Within HSE06@PBE, BiSb3SeTe5 (Cm, No. 8) (remark: doubtful: the step to a band edge, which was taken from another method's bands, may not hold here) is found to have a calculated energy band gap of 0.00 eV.